Computed values

When a freestanding HfO$_{2}$ membrane with (010) faces and 6 cation layers, derived from the centrosymmetric Pbcn polymorph (orientation given for a 4.9 × 5.7 × 5.2 Å bulk cell, each surface carrying 1 adsorbed H$_{2}$O per 25 Å²) is calculated with r²SCAN+rVV10 (remark: this method missed its lab check; it may have no barrier to the lower form; only metastable), the surface energy (mean of both faces, relative to the crystal and free H2O at 0 K) is 0.77 J/m2 and the energy change from the bare film (per H2O taken up, negative if favorable) is -1.550 eV. When Rh(c-CH$_{2}$CHCHCHCHCH)* → Rh* + c-CH$_{2}$CHCHCHCHCH* on Rh(100) is calculated with harmonic transition-state theory on rev-vdW-DF2 (remark: this method missed its lab check on barriers), the log10 of the backward rate constant in s⁻¹ (300 °C, per site at unit coverages) is 8.4.